Computed values

At the r2SCAN level, VCo in P2$_{1}$/m shows a ⟨d⟩ from the Co site to its 12 NNs of 2.539 Å. According to r2SCAN, Mn$_{2}$Fe$_{2}$PdCo in P2/m has a ⟨d⟩ from the Co site to its 12 NNs of 2.653 Å. According to r2SCAN, Fe$_{2}$Pt$_{3}$Co in C2/m has a ⟨d⟩ from the Co site to its 12 NNs of 2.676 Å. According to r2SCAN, NbCo in P2/m has a ⟨d⟩ from the Co site to its 12 NNs of 2.696 Å. According to r2SCAN, Rh$_{3}$CoGa$_{2}$ in P2/m has a ⟨d⟩ from the Co site to its 12 NNs of 2.711 Å.